DFT results

According to r²SCAN, P42/nmc-phase HfO2 whose cation sites are 3.12% Be and whose O sites are 1.56% vacant, the vacancies compensating the dopant (stress-free, one quasi-random Hf31BeO63 cell) (remark: the same calculation in r2SCAN+rVV10 missed its lab check; the tetragonal cell is distorted, and is tetragonal only on average) has a ΔE relative to the polar Pca2_1 phase of 35.1 meV per formula unit.
At the r²SCAN level, monoclinic Hf0.5Zr0.5O2 (P21/c) alloyed with Ga and Nb at 12.5% and 12.5% of the metal sites, respectively (stress-free, one quasi-random Hf12Zr12Ga4Nb4O64 cell) (remark: not checked against measurements) shows a ΔE relative to the polar Pca2_1 phase of -50.4 meV per formula unit.
At the r²SCAN level, tetragonal (P42/nmc) ZrO2:Y,F with Y at a cation-site fraction of 6.25% and F at an anion-site fraction of 3.12% (stress-free, one quasi-random Zr30Y2O62F2 cell) (remark: the same calculation in r2SCAN+rVV10 missed its lab check) shows a ΔE relative to the polar Pca2_1 phase of 29.8 meV per formula unit.
According to GGA-PBEsol, P42/nmc tetragonal HfO2 containing 6.25% indium and 6.25% tantalum on the metal sites (stress-free, one quasi-random Hf28In2Ta2O64 cell) (remark: the same calculation in r2SCAN+rVV10 missed its lab check) has a ΔE relative to the polar Pca2_1 phase of 67.7 meV per formula unit.
At the HSE06 on r2SCAN+rVV10 geometries level, Pb-doped m-ZrO2 (P21/c), 3.12 cat% Pb, with 1.56% compensating O vacancies (stress-free, one quasi-random Zr31PbO63 cell) (remark: not checked against measurements) shows a ΔE relative to the polar Pca2_1 phase of -45.2 meV per formula unit.
At the LDA level, P42/nmc-phase Hf0.5Zr0.5O2 whose cation sites are 12.5% Sm and whose O sites are 3.12% vacant, the vacancies compensating the dopant (stress-free, one quasi-random Hf14Zr14Sm4O62 cell) (remark: the same calculation in r2SCAN+rVV10 missed its lab check; the polar phase is strongly distorted; the tetragonal cell is distorted, and is tetragonal only on average; nearer to cubic than to tetragonal) shows a ΔE relative to the polar Pca2_1 phase of -36.6 meV per formula unit.
According to LDA, antipolar orthorhombic (Pbca) HfO2 with Ce on 12.5% of the cation sites, with the dopants clustered on neighbouring sites (stress-free, Hf28Ce4O64 cell) (remark: not checked against measurements) has a ΔE relative to the polar Pca2_1 phase of -12.5 meV per formula unit.
According to r²SCAN, t-phase (P42/nmc) HfO2 with Gd and Ce dopants on 6.25% and 3.12% of the cation sites and compensating vacancies on 1.56% of the O sublattice (stress-free, one quasi-random Hf29Gd2CeO63 cell) (remark: the same calculation in r2SCAN+rVV10 missed its lab check; the tetragonal cell has distorted in this method) has a ΔE relative to the polar Pca2_1 phase of 33.3 meV per formula unit.
According to HSE06 on r2SCAN+rVV10 geometries, P42/nmc-phase Hf0.5Zr0.5O2 whose cation sites are 6.25% Lu and whose O sites are 1.56% vacant, the vacancies compensating the dopant (stress-free, one quasi-random Hf15Zr15Lu2O63 cell) (remark: the same calculation in r2SCAN+rVV10 missed its lab check) has a ΔE relative to the polar Pca2_1 phase of 26.8 meV per formula unit.
According to r²SCAN, tetragonal (P42/nmc) ZrO2:Gd,F with Gd at a cation-site fraction of 3.12% and F at an anion-site fraction of 1.56% (stress-free, one quasi-random Zr31GdO63F cell) (remark: the same calculation in r2SCAN+rVV10 missed its lab check) has a ΔE relative to the polar Pca2_1 phase of 31.2 meV per formula unit.
At the HSE06 on r2SCAN+rVV10 geometries level, antipolar orthorhombic Hf0.5Zr0.5O2 (space group Pbca) in which gadolinium and gallium substitute for 3.12% and 3.12% of the cations, respectively, and 1.56% of the oxygen sites are left empty to compensate (stress-free, one quasi-random Hf15Zr15GdGaO63 cell) (remark: not checked against measurements) shows a ΔE relative to the polar Pca2_1 phase of -8.8 meV per formula unit.
At the r²SCAN level, Fe-doped m-ZrO2 (P21/c), 12.5 cat% Fe, with 3.12% compensating O vacancies (stress-free, one quasi-random Zr28Fe4O62 cell) (remark: not checked against measurements) shows a ΔE relative to the polar Pca2_1 phase of -36.1 meV per formula unit.
According to LDA, P42/nmc-phase ZrO2 whose cation sites are 6.25% Cr and whose O sites are 1.56% vacant, the vacancies compensating the dopant (stress-free, one quasi-random Zr30Cr2O63 cell) (remark: the same calculation in r2SCAN+rVV10 missed its lab check) has a ΔE relative to the polar Pca2_1 phase of 11.3 meV per formula unit.
At the r²SCAN level, Ti-doped tetragonal HfO2 (P42/nmc) with 12.5% of the cation sites substituted (stress-free, one quasi-random Hf28Ti4O64 cell) (remark: the same calculation in r2SCAN+rVV10 missed its lab check; the tetragonal cell is distorted, and is tetragonal only on average) shows a ΔE relative to the polar Pca2_1 phase of 33.6 meV per formula unit.
At the GGA-PBEsol level, monoclinic (P21/c) HfO2 with Sc on 12.5% of the cation sites and compensating vacancies on 3.12% of the O sites (stress-free, one quasi-random Hf28Sc4O62 cell) (remark: not checked against measurements) shows a ΔE relative to the polar Pca2_1 phase of -56.6 meV per formula unit.
At the r2SCAN+rVV10 level, HfO2 in the orthorhombic Pbcn structure with 6.25% Ca and 6.25% Mo substitution on the cation sublattice (stress-free, one quasi-random Hf28Ca2Mo2O64 cell) (remark: not checked against measurements) shows a ΔE relative to the polar Pca2_1 phase of 50.3 meV per formula unit.
At the GGA-PBEsol level, vacancy-compensated Sr-doped Hf0.5Zr0.5O2 in the antipolar Pbca structure, 3.12% Sr on cation sites, 1.56% V_O on O sites (stress-free, one quasi-random Zr16Hf15SrO63 cell) (remark: not checked against measurements) shows a ΔE relative to the polar Pca2_1 phase of -13.1 meV per formula unit.
At the GGA-PBEsol level, antipolar orthorhombic ZrO2 (space group Pbca) in which lanthanum and aluminum substitute for 6.25% and 6.25% of the cations, respectively, and 3.12% of the oxygen sites are left empty to compensate (stress-free, one quasi-random Zr28La2Al2O62 cell) (remark: not checked against measurements; the polar phase is strongly distorted) shows a ΔE relative to the polar Pca2_1 phase of -5.5 meV per formula unit.
According to LDA, Hf0.5Zr0.5O2 (T phase, P42/nmc symmetry) (stress-free, one quasi-random Hf16Zr16O64 cell) (remark: the same calculation in r2SCAN+rVV10 missed its lab check) has a ΔE relative to the polar Pca2_1 phase of 39.2 meV per formula unit.
At the GGA-PBEsol level, Ni-doped Pbcn HfO2 (6.25 cat.% Ni) with compensating O vacancies on 3.12% of O sites (stress-free, one quasi-random Hf30Ni2O62 cell) (remark: not checked against measurements) shows a ΔE relative to the polar Pca2_1 phase of 81.0 meV per formula unit.
According to HSE06 on r2SCAN+rVV10 geometries, niobium-doped monoclinic Hf0.5Zr0.5O2, S.G. P21/c, cation-site fractions 12.5% Nb and 3.12% compensating vacancies (stress-free, one quasi-random Zr14Hf13Nb4O64 cell) (remark: not checked against measurements) has a ΔE relative to the polar Pca2_1 phase of -74.7 meV per formula unit.
According to HSE06 on r2SCAN+rVV10 geometries, tetragonal (P42/nmc) ZrO2 with Sr on 6.25% of the cation sites and compensating vacancies on 3.12% of the O sites, with the dopants filling adjacent cation planes in turn, normal to the polar phase's c axis (stress-free, Zr30Sr2O62 cell) (remark: the same calculation in r2SCAN+rVV10 missed its lab check; the tetragonal cell is distorted, and is tetragonal only on average) has a ΔE relative to the polar Pca2_1 phase of -16.8 meV per formula unit.
According to r2SCAN+rVV10, monoclinic (P21/c) HfO2 with Y on 6.25% of the cation sites, Si on 3.12% of the cation sites and compensating vacancies on 1.56% of the O sites (stress-free, one quasi-random Hf29Y2SiO63 cell) (remark: not checked against measurements) has a ΔE relative to the polar Pca2_1 phase of -31.5 meV per formula unit.
According to r²SCAN, Hf0.5Zr0.5O2 in the antipolar Pbca structure, dual-substituted on the cation sublattice with 12.5% Al and 12.5% Ta (stress-free, one quasi-random Hf12Zr12Al4Ta4O64 cell) (remark: not checked against measurements) has a ΔE relative to the polar Pca2_1 phase of 33.8 meV per formula unit.